Computed values

[HSE06 (partly with r2SCAN force constants) + T-matrix and Boltzmann transport] 4H-carborundum (P63mc, hexagonal), Hf_C, 4H phase, off-center Hf_C(h) in the +2 charge state, akin to a vacancy-interstitial complex, without electron-phonon scattering, orientationally averaged (remark: the same calculation in r2SCAN missed its lab check on dopants that give free carriers; the defect's scattering is probably a little low; from a small supercell, whose images affect the defect strongly): defect concentration at which κ_latt(300 K) is 10% below its defect-free value = 6.4e+17 cm⁻³, defect concentration at which κ_latt(300 K) is 50% below its defect-free value = 1.3e+19 cm⁻³
[HSE06 (partly with r2SCAN force constants) + T-matrix and Boltzmann transport] gallium(III) arsenide (GaAs), F_As, q = +2, F relaxed off-site, no electron–phonon scattering (remark: the same calculation in r2SCAN missed its lab check on dopants that give free carriers; the defect's scattering is probably a little low): defect concentration at which κ_latt(300 K) is 10% below its defect-free value = 4.4e+18 cm⁻³, defect concentration at which κ_latt(300 K) is 50% below its defect-free value = 6e+19 cm⁻³
[HSE06 (partly with r2SCAN force constants) + T-matrix and Boltzmann transport] indium(III) arsenide (InAs), F_As, q = +2, F relaxed off-site, no electron–phonon scattering (remark: the same calculation in r2SCAN missed its lab check on dopants that give free carriers; the defect's scattering is probably a little low): defect concentration at which κ_latt(300 K) is 10% below its defect-free value = 1.7e+18 cm⁻³, defect concentration at which κ_latt(300 K) is 50% below its defect-free value = 3.2e+19 cm⁻³
[PBEsol (partly with r2SCAN force constants) + T-matrix and Boltzmann transport] β-Si3N4 (P63/m), interstitial Zn, charge +2, no free-carrier scattering, averaged over directions (remark: the same calculation in r2SCAN missed its lab check on dopants that give free carriers; the defect's scattering is probably a little low; this method makes the pure crystal's conductivity far too high; a defect's relative effect may be much too large; rough, as an atom is too loosely held to be harmonic): defect concentration at which κ_latt(300 K) is 10% below its defect-free value = 1.3e+19 cm⁻³, defect concentration at which κ_latt(300 K) is 50% below its defect-free value = 2.2e+20 cm⁻³
[HSE06 (partly with r2SCAN force constants) + T-matrix and Boltzmann transport] beta-Ga2O3 (C2/m), interstitial Cu, charge +1, no free-carrier scattering, averaged over directions (remark: the same calculation in r2SCAN missed its lab check on dopants that give free carriers; the defect's scattering is probably a little low): defect concentration at which κ_latt(300 K) is 10% below its defect-free value = 5.7e+19 cm⁻³
[HSE06 (partly with r2SCAN force constants) + T-matrix and Boltzmann transport] germanium (Ge), Si_Ge, electrically neutral (remark: the same calculation in r2SCAN missed its lab check): defect concentration at which κ_latt(300 K) is 10% below its defect-free value = 8.2e+19 cm⁻³
[HSE06 (partly with r2SCAN force constants) + T-matrix and Boltzmann transport] IGZO (ZnInGaO4) (R3m, rhombohedral), Ge_Ga, ordered structure, charge state +1, phonon-carrier scattering neglected, directionally averaged (remark: the same calculation in r2SCAN missed its lab check on dopants that give free carriers; the defect's scattering is probably a little low; the real, disordered material conducts heat much less well): defect concentration at which κ_latt(300 K) is 10% below its defect-free value = 6.2e+20 cm⁻³
[PBEsol (partly with r2SCAN force constants) + T-matrix and Boltzmann transport] gallium(III) antimonide (GaSb), Al_Ga, electrically neutral (remark: the same calculation in r2SCAN missed its lab check; the host's gap nearly or wholly closes in this functional): defect concentration at which κ_latt(300 K) is 10% below its defect-free value = 9.5e+19 cm⁻³